crystal	space group	method	distance to the next valence band [eV]
Ba2MgBi2	Ibam	r2SCAN+rVV10	0.00
C4H16B5NO11	P1	r2SCAN+rVV10	0.16
CsHo(SeO4)2	P-3	r2SCAN	0.00
AgPtAuF6	P-31c	r2SCAN	0.00
Li2Al2Si3O10·2H2O	Fdd2	r2SCAN	0.00
SrCaGe2N4	I-4	r2SCAN	0.35
C6H18N4O4	P21/c	r2SCAN+rVV10	0.00
BeB2C2	Pmmn	r2SCAN	0.00
Li2Sr2Nb4O13	I4/mmm	r2SCAN	0.00
ordered K0.5Li0.5I0.5Cl0.5	P3m1	r2SCAN+rVV10	0.00
CsIClF	R3m	r2SCAN+rVV10	0.00
Pb4SnPoS4	R3m	r2SCAN+rVV10	0.44